{"compound": "orthorhombic NaTl2AgSe2", "space_group": "Ibam", "method": "r2SCAN+rVV10", "number of 6s electrons per thallium atom in filled states": 1.9, "barycentre of the filled part of the Tl 6s band referenced to the valence band edge E_v [eV]": -4.88, "number of 6p electrons per thallium atom in filled states": 1.1, "number of 4d electrons per silver atom in filled states": 9.8, "barycentre of the filled part of the Ag 4d band referenced to the valence band edge E_v [eV]": -3.64, "number of 4p electrons per selenium atom in filled states": 4.8}
{"compound": "FeSb", "space_group": "Pmma", "method": "r2SCAN+rVV10", "number of 3d electrons per iron atom in filled states": 6.8, "DOS-weighted average of E − E_F over occupied Fe 3d states [eV]": -2.84, "number of 5s electrons per antimony atom in filled states": 1.8, "DOS-weighted average of E − E_F over occupied Sb 5s states [eV]": -9.23, "number of 5p electrons per antimony atom in filled states": 3.4, "DOS-weighted average of E − E_F over occupied Sb 5p states [eV]": -3.40}
{"compound": "monoclinic FeRh2Ir8", "space_group": "C2/m", "method": "r2SCAN", "number of 3d electrons per iron atom in filled states": 6.5, "DOS-weighted average of E − E_F over occupied Fe 3d states [eV]": -3.54, "number of 4d electrons per rhodium atom in filled states": 8.2, "DOS-weighted average of E − E_F over occupied Rh 4d states [eV]": -3.33, "number of 5d electrons per iridium atom in filled states": 7.8, "DOS-weighted average of E − E_F over occupied Ir 5d states [eV]": -3.79}
{"compound": "rhombohedral Ba2AgO2Br", "space_group": "R-3m", "method": "r2SCAN+rVV10", "number of 4p electrons per bromine atom in filled states": 5.8, "barycentre of the filled part of the Br 4p band referenced to the valence band edge E_v [eV]": -2.54}
{"compound": "tetragonal Hf8Al", "space_group": "I4/mmm", "method": "r2SCAN", "number of 5d electrons per hafnium atom in filled states": 3.0, "DOS-weighted average of E − E_F over occupied Hf 5d states [eV]": -1.61, "number of 3p electrons per aluminum atom in filled states": 2.5, "DOS-weighted average of E − E_F over occupied Al 3p states [eV]": -2.39}
{"compound": "orthorhombic CaSbAs", "space_group": "Cmcm", "method": "r2SCAN+rVV10", "number of 5s electrons per antimony atom in filled states": 1.8, "DOS-weighted average of E − E_F over occupied Sb 5s states [eV]": -9.15, "number of 5p electrons per antimony atom in filled states": 3.7, "DOS-weighted average of E − E_F over occupied Sb 5p states [eV]": -2.73, "number of 4s electrons per arsenic atom in filled states": 1.8, "DOS-weighted average of E − E_F over occupied As 4s states [eV]": -10.92}
{"compound": "AgCrIrO6", "space_group": "P-31c", "method": "r2SCAN", "number of 4d electrons per silver atom in filled states": 9.5, "DOS-weighted average of E − E_F over occupied Ag 4d states [eV]": -2.88, "number of 3d electrons per chromium atom in filled states": 4.0, "DOS-weighted average of E − E_F over occupied Cr 3d states [eV]": -3.33, "number of 5d electrons per iridium atom in filled states": 6.2, "DOS-weighted average of E − E_F over occupied Ir 5d states [eV]": -5.00}
{"compound": "orthorhombic CaAu10Ga2", "space_group": "Fmmm", "method": "r2SCAN", "number of 5d electrons per gold atom in filled states": 9.7, "DOS-weighted average of E − E_F over occupied Au 5d states [eV]": -4.63, "number of 4s electrons per gallium atom in filled states": 1.2, "DOS-weighted average of E − E_F over occupied Ga 4s states [eV]": -7.61, "number of 4p electrons per gallium atom in filled states": 2.6, "DOS-weighted average of E − E_F over occupied Ga 4p states [eV]": -4.57}
{"compound": "tetragonal Hf2Ni9Zn", "space_group": "P4/mmm", "method": "r2SCAN", "number of 5d electrons per hafnium atom in filled states": 3.3, "DOS-weighted average of E − E_F over occupied Hf 5d states [eV]": -3.13, "number of 3d electrons per nickel atom in filled states": 8.9, "DOS-weighted average of E − E_F over occupied Ni 3d states [eV]": -1.92, "number of 3d electrons per zinc atom in filled states": 10, "DOS-weighted average of E − E_F over occupied Zn 3d states [eV]": -7.13}
{"compound": "monoclinic Y3Te2Se", "space_group": "C2/m", "method": "r2SCAN+rVV10", "number of 4d electrons per yttrium atom in filled states": 2.3, "number of 5s electrons per tellurium atom in filled states": 1.6, "DOS-weighted average of E − E_F over occupied Te 5s states [eV]": -12.82, "number of 5p electrons per tellurium atom in filled states": 4.6, "DOS-weighted average of E − E_F over occupied Te 5p states [eV]": -4.44, "number of 4p electrons per selenium atom in filled states": 4.5}
{"compound": "monoclinic Y2AuSn", "space_group": "P21/m", "method": "r2SCAN", "number of 4d electrons per yttrium atom in filled states": 2.0, "DOS-weighted average of E − E_F over occupied Y 4d states [eV]": -2.26, "number of 5d electrons per gold atom in filled states": 9.5, "DOS-weighted average of E − E_F over occupied Au 5d states [eV]": -5.18, "number of 5s electrons per tin atom in filled states": 1.4, "DOS-weighted average of E − E_F over occupied Sn 5s states [eV]": -7.63}
{"compound": "orthorhombic Sr2MgSnS5", "space_group": "Cmc21", "method": "r2SCAN", "number of 5s electrons per tin atom in filled states": 1.2, "barycentre of the filled part of the Sn 5s band referenced to the valence band edge E_v [eV]": -8.66, "number of 5p electrons per tin atom in filled states": 2.0, "number of 3p electrons per sulfur atom in filled states": 5.1, "barycentre of the filled part of the S 3p band referenced to the valence band edge E_v [eV]": -1.81}
{"compound": "π-phase Mg3FeAl9Si5", "method": "r2SCAN", "number of 3d electrons per iron atom in filled states": 7.3, "DOS-weighted average of E − E_F over occupied Fe 3d states [eV]": -1.93, "number of 3p electrons per aluminum atom in filled states": 2.1, "DOS-weighted average of E − E_F over occupied Al 3p states [eV]": -4.89, "number of 3p electrons per silicon atom in filled states": 3.4, "DOS-weighted average of E − E_F over occupied Si 3p states [eV]": -3.51}
{"compound": "orthorhombic K2AgVS4", "space_group": "Fddd", "method": "r2SCAN+rVV10", "number of 3p electrons per potassium atom in filled states": 6.0, "barycentre of the filled part of the K 3p band referenced to the valence band edge E_v [eV]": -13.28, "number of 4d electrons per silver atom in filled states": 9.7, "barycentre of the filled part of the Ag 4d band referenced to the valence band edge E_v [eV]": -3.77, "number of 3d electrons per vanadium atom in filled states": 3.8, "barycentre of the filled part of the V 3d band referenced to the valence band edge E_v [eV]": -2.62}
{"compound": "orthorhombic La2AuTe", "space_group": "Cmcm", "method": "r2SCAN+rVV10", "number of 5s electrons per tellurium atom in filled states": 1.6, "DOS-weighted average of E − E_F over occupied Te 5s states [eV]": -12.05, "number of 5p electrons per tellurium atom in filled states": 4.3, "DOS-weighted average of E − E_F over occupied Te 5p states [eV]": -3.79}
{"compound": "monoclinic Pd2Pt8Ge", "space_group": "C2/m", "method": "r2SCAN", "number of 4d electrons per palladium atom in filled states": 9.3, "DOS-weighted average of E − E_F over occupied Pd 4d states [eV]": -2.73, "number of 5d electrons per platinum atom in filled states": 9.0, "DOS-weighted average of E − E_F over occupied Pt 5d states [eV]": -3.40, "number of 4s electrons per germanium atom in filled states": 1.5, "DOS-weighted average of E − E_F over occupied Ge 4s states [eV]": -9.75}
{"compound": "TlCuScF6", "space_group": "C2", "method": "r2SCAN+U", "number of 6s electrons per thallium atom in filled states": 1.9, "barycentre of the filled part of the Tl 6s band referenced to the valence band edge E_v [eV]": -1.35, "number of 6p electrons per thallium atom in filled states": 0.3, "barycentre of the filled part of the Tl 6p band referenced to the valence band edge E_v [eV]": -3.07, "number of 3d electrons per copper atom in filled states": 9.1, "barycentre of the filled part of the Cu 3d band referenced to the valence band edge E_v [eV]": -3.01}
{"compound": "monoclinic Hf2(PO4)2(SO4)", "space_group": "Cc", "method": "r2SCAN", "number of 5d electrons per hafnium atom in filled states": 1.7, "barycentre of the filled part of the Hf 5d band referenced to the valence band edge E_v [eV]": -4.15, "number of 3p electrons per phosphorus atom in filled states": 1.0, "barycentre of the filled part of the P 3p band referenced to the valence band edge E_v [eV]": -4.98, "number of 3p electrons per sulfur atom in filled states": 1.2, "barycentre of the filled part of the S 3p band referenced to the valence band edge E_v [eV]": -7.01}
{"compound": "tetragonal SrHfTaIr2", "space_group": "I-4m2", "method": "r2SCAN", "number of 5d electrons per hafnium atom in filled states": 3.1, "DOS-weighted average of E − E_F over occupied Hf 5d states [eV]": -2.66, "number of 5d electrons per tantalum atom in filled states": 4.0, "DOS-weighted average of E − E_F over occupied Ta 5d states [eV]": -2.51, "number of 5d electrons per iridium atom in filled states": 8.0, "DOS-weighted average of E − E_F over occupied Ir 5d states [eV]": -3.29}
{"compound": "MoFeIr6", "space_group": "P4/mmm", "method": "r2SCAN", "number of 4d electrons per molybdenum atom in filled states": 5.1, "DOS-weighted average of E − E_F over occupied Mo 4d states [eV]": -3.78, "number of 3d electrons per iron atom in filled states": 6.4, "DOS-weighted average of E − E_F over occupied Fe 3d states [eV]": -3.70, "number of 5d electrons per iridium atom in filled states": 7.9, "DOS-weighted average of E − E_F over occupied Ir 5d states [eV]": -3.60}
{"compound": "orthorhombic Pr3Ni4Ge4", "space_group": "Immm", "method": "r2SCAN", "number of 5d electrons per praseodymium atom in filled states": 2.2, "DOS-weighted average of E − E_F over occupied Pr 5d states [eV]": -2.33, "number of 3d electrons per nickel atom in filled states": 8.9, "DOS-weighted average of E − E_F over occupied Ni 3d states [eV]": -1.92, "number of 4s electrons per germanium atom in filled states": 1.4, "DOS-weighted average of E − E_F over occupied Ge 4s states [eV]": -8.75}
{"compound": "YAg2GeSe4", "space_group": "Cm", "method": "r2SCAN", "number of 4d electrons per silver atom in filled states": 9.8, "DOS-weighted average of E − E_F over occupied Ag 4d states [eV]": -3.68, "number of 4d electrons per yttrium atom in filled states": 1.8, "number of 4s electrons per germanium atom in filled states": 1.8, "DOS-weighted average of E − E_F over occupied Ge 4s states [eV]": -7.12, "number of 4p electrons per germanium atom in filled states": 2.0}
{"compound": "orthorhombic NbV14W", "space_group": "Cmmm", "method": "r2SCAN", "number of 4d electrons per niobium atom in filled states": 4.5, "DOS-weighted average of E − E_F over occupied Nb 4d states [eV]": -2.03, "number of 3d electrons per vanadium atom in filled states": 4.0, "DOS-weighted average of E − E_F over occupied V 3d states [eV]": -1.43, "number of 5d electrons per tungsten atom in filled states": 5.1, "DOS-weighted average of E − E_F over occupied W 5d states [eV]": -2.16}
{"compound": "tetragonal CaGa3Al4", "space_group": "P4/mmm", "method": "r2SCAN", "number of 4s electrons per gallium atom in filled states": 1.0, "DOS-weighted average of E − E_F over occupied Ga 4s states [eV]": -7.49, "number of 4p electrons per gallium atom in filled states": 2.6, "DOS-weighted average of E − E_F over occupied Ga 4p states [eV]": -3.70, "number of 3p electrons per aluminum atom in filled states": 2.0, "DOS-weighted average of E − E_F over occupied Al 3p states [eV]": -4.36}
{"compound": "orthorhombic Pd2PtCu4", "space_group": "Immm", "method": "r2SCAN", "number of 4d electrons per palladium atom in filled states": 9.4, "DOS-weighted average of E − E_F over occupied Pd 4d states [eV]": -2.68, "number of 5d electrons per platinum atom in filled states": 9.2, "DOS-weighted average of E − E_F over occupied Pt 5d states [eV]": -3.10, "number of 3d electrons per copper atom in filled states": 9.8, "DOS-weighted average of E − E_F over occupied Cu 3d states [eV]": -2.35}
{"compound": "Ca2PdPt2", "space_group": "C2/c", "method": "r2SCAN", "number of 4d electrons per palladium atom in filled states": 9.5, "DOS-weighted average of E − E_F over occupied Pd 4d states [eV]": -2.59, "number of 5d electrons per platinum atom in filled states": 9.3, "DOS-weighted average of E − E_F over occupied Pt 5d states [eV]": -2.88}
{"compound": "monoclinic PtInGa4", "space_group": "P21/m", "method": "r2SCAN", "number of 4s electrons per gallium atom in filled states": 1.1, "DOS-weighted average of E − E_F over occupied Ga 4s states [eV]": -6.27, "number of 4p electrons per gallium atom in filled states": 2.0, "DOS-weighted average of E − E_F over occupied Ga 4p states [eV]": -4.12}
{"compound": "CsBaTa6Cl18", "space_group": "P-31c", "method": "r2SCAN+rVV10", "number of 3p electrons per chlorine atom in filled states": 5.4, "DOS-weighted average of E − E_F over occupied Cl 3p states [eV]": -4.67}
{"compound": "Sc4NiRh2Pd", "space_group": "R-3m", "method": "r2SCAN", "number of 4d electrons per palladium atom in filled states": 9.3, "DOS-weighted average of E − E_F over occupied Pd 4d states [eV]": -3.91}
{"compound": "orthorhombic Ru3PtGa4", "space_group": "Pmmm", "method": "r2SCAN", "number of 4p electrons per gallium atom in filled states": 2.0, "DOS-weighted average of E − E_F over occupied Ga 4p states [eV]": -4.30}
{"compound": "orthorhombic ordered BaSe0.75S0.25", "space_group": "Pmmm", "method": "r2SCAN+rVV10", "number of 5p electrons per barium atom in filled states": 6.0, "barycentre of the filled part of the Ba 5p band referenced to the valence band edge E_v [eV]": -11.85, "number of 4p electrons per selenium atom in filled states": 5.5, "barycentre of the filled part of the Se 4p band referenced to the valence band edge E_v [eV]": -0.81, "number of 3p electrons per sulfur atom in filled states": 5.5, "barycentre of the filled part of the S 3p band referenced to the valence band edge E_v [eV]": -0.91}
{"compound": "triclinic C4H14CaN2O7", "space_group": "P-1", "method": "r2SCAN+rVV10", "number of 2p electrons per carbon atom in filled states": 2.3, "barycentre of the filled part of the C 2p band referenced to the valence band edge E_v [eV]": -5.19, "number of 2p electrons per oxygen atom in filled states": 4.9, "barycentre of the filled part of the O 2p band referenced to the valence band edge E_v [eV]": -3.19, "number of 2p electrons per nitrogen atom in filled states": 4.1, "barycentre of the filled part of the N 2p band referenced to the valence band edge E_v [eV]": -3.86}